- La2Ru2CGe2 (C2/m), point defect P(C), 1 in 4: HSE density of states within about 0.4 eV of the Fermi energy 0.361 states/eV per atom